Simulation summary

r2SCAN+rVV10 predicts that Cs2KNaS2 (Ibam) has a c-axis hole effective mass of 1.7 m₀, a m_h* along a of 5.1 m₀ and a hole effective mass along the b axis of 19 m₀. r2SCAN+U predicts that V3O4F2 (P21) has a hole effective mass along the b axis of 6.2 m₀, an effective mass of holes in the [10−1] direction of 6.3 m₀ and an effective mass of holes at an angle of 17° to [101] of 22 m₀. r²SCAN gives rhombohedral BaCeO3 (R-3c) an ab-plane hole mass of 1.8 m₀ and a c-axis hole effective mass of 1.5 m₀. r2SCAN+rVV10 predicts that Sc3AlTe6 (Cmc21) has a m_h* along a of 0.23 m₀, a c-axis hole effective mass of 1.1 m₀ and a hole effective mass along the b axis of 3.0 m₀. r²SCAN gives Sr2CmNbO6 (P2_1/c) a hole effective mass along the b axis of 5.6 m₀, a hole effective mass at 15° from the normal to the bc plane of 9.7 m₀ and a m_h* (15° from c) of 47 m₀. r²SCAN predicts that the sodium molybdenum oxide Na4MoO5 (I4) has an ab-plane hole mass of 17 m₀ and a c-axis hole effective mass of 20 m₀. r²SCAN gives the barium scandium tantalum sulfide Ba2ScTaS6 (R-3m) an ab-plane hole mass of 0.62 m₀ and a c-axis hole effective mass of 1.6 m₀. r2SCAN+rVV10 predicts that Cd3Te2S (P3m1) has an ab-plane hole mass of 0.45 m₀ and a c-axis hole effective mass of 4.0 m₀. r2SCAN+U gives the calcium manganese oxide Ca3MnO4 (C2/m) a hole effective mass along the b axis of 3.7 m₀, a hole effective mass at 14° from the normal to the bc plane of 17 m₀ and a m_h* (14° from c) of 37 m₀. r2SCAN+U+rVV10 gives the rubidium cobalt aluminum chloride RbCoAlCl6 (C2) a hole effective mass along the b axis of 4.1 m₀ and a m_h* along a of 7.4 m₀. r²SCAN gives NaInAs2O7 (C2/c) a m_h* (2° from c) of 5.0 m₀ and a hole effective mass at 2° from the normal to the bc plane of 36 m₀. r²SCAN predicts that ThCr2Si2-type RbCo2Se2 (I4/mmm) has an ab-plane hole mass of 1.3 m₀ and a c-axis hole effective mass of 0.55 m₀. r²SCAN predicts that the neodymium osmium oxide NdOsO4 (Pna2_1) has a c-axis hole effective mass of 3.1 m₀, a hole effective mass along the b axis of 4.2 m₀ and a m_h* along a of 14 m₀. r²SCAN gives Nb2S2ICl (Imm2) a m_h* along a of 1.2 m₀, a hole effective mass along the b axis of 4.4 m₀ and a c-axis hole effective mass of 8.5 m₀. r²SCAN predicts that the magnesium zirconium oxide MgZrO3 (Pnma) has a m_h* along a of 0.84 m₀, a hole effective mass along the b axis of 1.1 m₀ and a c-axis hole effective mass of 2.4 m₀. r2SCAN+rVV10 gives GaSbO3 (R-3) an ab-plane hole mass of 1.0 m₀ and a c-axis hole effective mass of 0.96 m₀.